Computed values

r2SCAN gives the (110) face of MgRh₂Al (P4/mmm) (10.6 Å slab) a N(E) within ~0.2 eV of EF of 0.362 states/eV per atom. r2SCAN+rVV10 predicts that a neutral selenium antisite on the platinum site (Se_Pt) (site 2 of 3) in VPt₃Se₈ (P2/m) (periodic cell with 24 atoms) has a N(E) within ~0.4 eV of EF of 0.368 states/eV per atom, a spin polarization around the Fermi energy of 38.47 %, a total magnetic moment per cell of 3.037 Bohr magnetons and a maximum local spin moment of 1.786 Bohr magnetons. HSE06 predicts that gallium-site germanium (Ge_Ga) (next to 4 Sb) in ordered GaP₀.₂Sb₀.₈ (I4̄) (site fraction 1/20) has a computed max. energy gap near EF of 0.832 eV and a computed energy gap between occupied and unoccupied states of 0.000 eV. r2SCAN+D3(BJ) gives Pt substituting for Al (site 2 of 2) in D022 TaAl3 (I4/mmm) (1 in 27) (remark: doubtful) an energy of substitution of -0.81 eV. GFN1-xTB (tight binding) predicts that ScZr₄Se₈ (R3̄m) (remark: doubtful: it relaxed to a cell whose proportions differ from the given one's by over 8%) has a N(E) within ~0.4 eV of EF of 2.985 states/eV per atom. PBEsol predicts that a (10-10) film of IrPt2 (about 12 Å thick ({211} on the underlying cubic axes), with Pd for the outermost Pt) has a workfunction of 5.16 eV. LDA predicts that potassium-site barium (Ba_K) in perovskite KZnF₃ (Pm3̄m) (site fraction 1/8) (remark: doubtful) has a total magnetic moment per cell of 0.000 Bohr magnetons and a maximum local spin moment of 0.000 Bohr magnetons. PBEsol gives SrMgP₂O₇ (C2) a bulk modulus of 97 GPa. r2SCAN predicts that a freestanding sheet of NbTe₂ (P6̄m2) (3L) has a N(E) within ~0.2 eV of EF of 0.940 states/eV per atom. PBEsol gives NaCuMnSe₂ (Cm) (remark: doubtful: it relaxed to a cell whose proportions differ from the given one's by over 8%) a maximum local spin moment of 3.896 Bohr magnetons. v2-sregTM predicts that InCr₄NiSe₈ (F4̄3m) (remark: doubtful) has a N(E) within ~0.4 eV of EF of 0.340 states/eV per atom, a spin polarization around the Fermi energy of 81.87 % and a maximum local spin moment of 2.950 Bohr magnetons. PET-OMAD-S+D3(BJ) (machine-learned potential) predicts that B5P2AsSb2 (Imm2) has a cell volume per atom of 13.9 Å3/atom.